DFT results

| compound | case | method | remark | line resistivity at 295 K (5 nm CD, aspect ratio 1) [μΩ cm] | line resistivity at 295 K (10 nm CD, aspect ratio 1) [μΩ cm] | line resistivity at 295 K (20 nm CD, aspect ratio 1) [μΩ cm] |
|---|---|---|---|---|---|---|
| C49-TiSi2 | (001) top surface, current along [100], single crystal with fully diffuse surfaces | r²SCAN + a Boltzmann size-effect model | not checked against measurements; its bulk resistivity comes from a calculation that missed its lab check | 41.7 | 27.9 | 20.7 |